| Formula | Space group | System | Method | Remark | Result |
|---|---|---|---|---|---|
| monoclinic HfO₂ | - | Nb–Sn defect pair (Nb_Hf–Sn_Hf) | DFT (r2SCAN) | - | lowest energy found at a separation of 4.54 Å relative to the nearest-neighbor pair (charge state +1) 0.09 eV |
| LiBa2ReN4 | P21/m | - | r2SCAN with HSE06 band edges | - | p-type doping limit above the VBM 1.01 eV; EC − EF at the n-type dopability limit -1.03 eV |
| Al₃Ti | I4/mmm | dilute Pt dopant | DFT (r2SCAN) | it replaces Al; with a chemical potential of -0.34 eV for the replaced atom | solution energy relative to the elemental solute -1.80 eV |
| Br₂Zn | I4₁/acd | Zn-site Cu | r2SCAN+rVV10 with HSE06 band edges | - | donor level (+1/0) above Ev 0.36 eV; donor level (+1/0) below Ec 4.16 eV; acceptor level (0/-1) above Ev 2.06 eV; acceptor level (0/-1) below Ec 2.45 eV |
| Ca₃N₂ | R-3c | Ca-site Co | r2SCAN with HSE06 band edges | - | full width at half maximum of the emission band at room temperature for hole capture at charge 0 0.42 eV |
| Ag2CdSnS4 | I-42m | (103) surface, ending in S over Sn, from the bulk band edges | r2SCAN+rVV10 | - | conduction band minimum below the vacuum level 5.22 eV |
| NaBa4Sb3O12 | Im-3m | Ba vacancy, in the growth that favours it most | r2SCAN with HSE06 band edges | - | defect formation energy at the valence band maximum (q = +2) 4.62 eV; defect formation energy at the valence band maximum (q = 0) 5.43 eV; defect formation energy at the valence band maximum (q = -1) 5.49 eV; defect formation energy at the valence band maximum (q = -2) 6.47 eV |
| Zn3BeTe4 | I-42m | Zn vacancy, site 2a at 0 0 0, in the growth that favours it most | r2SCAN+rVV10 with HSE06 band edges | - | defect formation energy at mid-gap -0.15 eV |
| (001)-oriented O₈SrTi₄ surface | P-1 | top layer a half-occupied layer of Sr, then 3 O | r2SCAN+U | The ionisation energy lies outside the usual range, so it may be wrong | E_CBM − ESS (lowest unoccupied surface state) 0.17 eV; average surface stress (fxx + fyy)/2 (positive in tension) -0.4 N/m |
| wurtzite AlN | - | Be–C defect pair (Be_Al–C_N) | hybrid DFT (HSE06) | Be_Al–C_N(+6) can rearrange into a lower defect; Be_Al–C_N(+6) may not be converged; C_N(+5) may not be converged | pair binding energy ((Be_Al–C_N)⁺⁶ formed from Be_Al⁰ + C_N⁺⁵ + h⁺, positive = bound) 3.96 eV |
| RuRhZnSn | F-43m | (100) surface, ending in half a plane of RuRh over ZnSn | DFT (r2SCAN) | - | Ru surface-atom displacement along the outward normal, referenced to the slab center -0.24 Å; Rh surface-atom displacement along the outward normal, referenced to the slab center -0.27 Å |
| zinc-blende MgSe | F-43m | Se self-interstitial | hybrid DFT (HSE06) | - | double donor level (+2/+1) above Ev 0.38 eV; double donor level (+2/+1) below Ec 3.29 eV; donor level (+1/0) above Ev 0.61 eV; donor level (+1/0) below Ec 3.05 eV; transition level (0/-2) above Ev 3.51 eV; transition level (0/-2) below Ec 0.15 eV |
| (100)-oriented CsCoCl₃·2H₂O surface | Pcca | top layer CsCl, then H, from the bulk band edges | hybrid DFT (HSE06) | - | conduction band minimum below the vacuum level 1.95 eV |
| Ba3CaSi2 | Ibam | interstitial Ba, in the growth that favours it most | r2SCAN with HSE06 band edges | further charges may be stable | defect formation energy at mid-gap 0.66 eV |
| AgTaO3 | R-3c | Ag on Ta's site | r2SCAN with HSE06 band edges | further charges may be stable | unpaired electron number in the q = +3 state 3; unpaired electron number in the q = +2 state 4; unpaired electron number in the q = -2 state 2; unpaired electron number in the q = -3 state 1; unpaired electron number in the q = -4 state 0.00 |
| Al₂Cu₂STe₃ | C2 | Te-site N, 4c site at fractional coordinates (0.25, 0.72, 0.76), growth optimized for forming this defect | r2SCAN+rVV10 with HSE06 band edges | - | defect formation energy at mid-gap 2.24 eV |